When Ba7O4I6 (space group Cm) is calculated with r²SCAN+rVV10, the calculated E_gap is 1.94 eV.
We ran r²SCAN on hexagonal Rb2Pt (space group P6_3/mmc, hexagonal) and found that its ρ_calc is 6.01 g/cm^3 and its energy of cohesion is 2.39 eV/atom.
When rhombohedral KScSe2 (space group R-3m, rhombohedral) is calculated with PBE, the ρ_calc is 3.78 g/cm^3 and the energy of cohesion is 4.18 eV/atom.
When hexagonal Sc4ZnGa (space group P-6m2, hexagonal) is calculated with r²SCAN, the V/N is 20.4 Å3/atom.
We ran r²SCAN on tetragonal YCo2Ge2 (space group I4/mmm, tetragonal) and found that its formation energy is -0.56 eV/atom.
We ran r²SCAN on cubic VRu3C (space group Pm-3m, cubic) and found that its ρ_calc is 9.62 g/cm^3, its energy of cohesion is 6.18 eV/atom and its electronic density of states at the Fermi level N(EF) is 0.853 per eV per atom.
When monoclinic Mn3ReO6 (space group P2_1/c, monoclinic) is calculated with r²SCAN+U, the ρ_calc is 6.73 g/cm^3 and the E_hull (compound itself excluded from the hull) is 27 meV atom⁻¹.
When LaCo (space group R-3m) is calculated with r²SCAN, the magnetic moment per atom is 0.98 μ_B/atom.
We ran r²SCAN+U on triclinic Fe4O(BO3)3 (space group P1, triclinic) and found that its ρ_calc is 3.49 g/cm^3.
We ran r²SCAN on trigonal Ba3PdPt5 (space group P-3m1, trigonal) and found that its ρ_calc is 12.94 g/cm^3, its E_hull (compound itself excluded from the hull) is -7 meV atom⁻¹, its energy of cohesion is 5.13 eV/atom and its electronic density of states at the Fermi level N(EF) is 0.38 per eV per atom.
When tetragonal Rb2ThBr6 (space group I4/m, tetragonal) is calculated with r²SCAN+rVV10, the formation energy is -2.02 eV/atom.
When monoclinic Li11Ni2N5 (space group Cm, monoclinic) is calculated with r²SCAN, the maximum on-site magnetic moment is 1.13 μ_B, the magnetization is 0.00 T and the E(lowest non-FM order) − E(FM) is -4 meV per magnetic atom.